Formula & Symmetry & Method & Result \\
\hline
Zr7O11N2 & P1, triclinic & HSE06 hybrid DFT & volume 11.6 Å³/atom \\
Na2ZrSe3 & C2/m & HSE06 hybrid DFT & lattice thermal conductivity along a at 300 K by the Boltzmann equation in HSE06 1.58 W/(m K); lattice thermal conductivity along b at 300 K by the Boltzmann equation in HSE06 1.31 W/(m K); lattice thermal conductivity along c at 300 K by the Boltzmann equation in HSE06 0.94 W/(m K); free path beyond which half of the heat is carried at 300 K by the Boltzmann equation in HSE06 13.4 nm; mean lattice thermal conductivity with one isotope of each element at 300 K by the Boltzmann equation in HSE06 1.26 W/(m K); share of the heat-carrying phonons' scattering that is by four-phonon collisions at 300 K by the Boltzmann equation in HSE06 11.4 % \\